Simulation summary

SnTe2 in I-42d
functional: PBEsol
density: 5.764 g/cm^3
mean NN distance: 2.780 Å
cell length a: 6.021 Å
cell length c: 11.88 Å
average Te-site bond length (2 nearest neighbors): 2.780 Å

LiAuTe in Fddd
functional: PBE
density: 6.795 g/cm^3
mean NN distance: 2.696 Å
cell length a: 10.15 Å
unit cell dimension b: 10.78 Å
cell length c: 11.85 Å
average Te-site bond length (6 nearest neighbors): 2.814 Å